Formula	Symmetry	Case	Theory	Remark	Result
ordered LiGaSTe0.75Se0.25	P1, #1	-	GGA-PBEsol	-	hole effective mass (harmonic mean over directions) 0.510 m₀; energy relative to the composition-weighted average of LiGaSTe and LiGaSSe in their Cc forms 4.150 meV/atom
Al4In2Te5Se	Cm, #8	-	r2SCAN+D3(BJ)	-	hole effective mass (harmonic mean over directions) 0.893 m₀
ordered Cs0.6Rb0.4I	C2/m, #12	-	GGA-PBEsol	-	hole effective mass (harmonic mean over directions) 1.115 m₀; G_Hill 4.72 GPa; Young's modulus (Voigt–Reuss–Hill average) 12.27 GPa; isotropic Poisson ratio (VRH) 0.301; polycrystalline longitudinal elastic wave velocity vl 2.090 km/s
Rb2GeClI3	Immm, #71	-	GGA-PBEsol	-	hole effective mass (harmonic mean over directions) 0.121 m₀; G_Hill 6.60 GPa; Young's modulus (Voigt–Reuss–Hill average) 17.50 GPa; highest zone-center phonon frequency of the computed cell 115.9 cm^-1; isotropic Poisson ratio (VRH) 0.326; polycrystalline longitudinal elastic wave velocity vl 2.531 km/s
Cd2Hg2Zn4SeS7	Pm	-	GGA-PBEsol	-	hole effective mass (harmonic mean over directions) 0.250 m₀; energy relative to the composition-weighted average of CdHgZn2S4 and CdHgZn2Se4 in their R3m forms 0.131 meV/atom
SnPb4Se2Te3	I4mm, #107	-	WC	doubtful: the gap is so narrow that the bands may be inverted	hole effective mass (harmonic mean over directions) 0.182 m₀
CsCrTe2	R-3m	-	HSE	-	hole effective mass (harmonic mean over directions) 0.346 m₀; max. atomic spin moment ms 3.531 Bohr magnetons
ordered In0.25Al0.625Ga0.125Te0.25Se0.25S0.5	Cm, #8	-	r2SCAN+D3(BJ)	-	hole effective mass (harmonic mean over directions) 0.358 m₀; energy relative to the composition-weighted average of In2Al5GaTe4S4 and In2Al5GaSe4S4 in their Cm forms 0.055 meV/atom
TlKCl2	Fm-3m, #225	-	WC	-	hole effective mass (harmonic mean over directions) 1.746 m₀
ilmenite-type VCuO3	R-3, #148	-	AM05	doubtful	hole effective mass (harmonic mean over directions) 2.242 m₀
Sb2STe2	R-3m, #166	2D form, 2 layers	DFT-LDA	-	hole effective mass (harmonic mean over directions) 0.217 m₀
SnCd2Pb2Se5	R-3m, #166	-	r²SCAN	-	hole effective mass (harmonic mean over directions) 0.481 m₀